formula	space group	case	functional	result
orthorhombic Mo2C	Pbcn	Mn at the Mo position (MnMo)	RPBE on r2SCAN geometries	μ(Mn) 2.63 Bohr magnetons
trigonal V2N	P-31m	vacancy-mediated Mn diffusion, replacing vanadium, with a vanadium-site vacancy as its partner	RPBE on r2SCAN geometries	local magnetic moment on Mn in the transition state 0.67 Bohr magnetons
cubic RuSi	Pm-3m	migration of the Mn interstitial	r²SCAN	Mn magnetic moment in the lowest-energy configuration 3.78 Bohr magnetons; relaxation volume in the lowest-energy state 26.0 Å3; d_min(Mn-Ru) in the lowest-energy configuration 2.62 Å; d_min(Mn-Si) in the lowest-energy configuration 2.65 Å
cubic Ir	Fm-3m	foreign Mn atom on the (111) crystal face, surface: vicinal (332) (unreconstructed), step: B (close-packed, triangular microfacet), terrace width: 12.5 Å, coverage: 1 Mn/8.1 Å of step, configuration: step-attached adatom	RPBE on rescaled PBEsol geometries	μ(Mn) 3.8 Bohr magnetons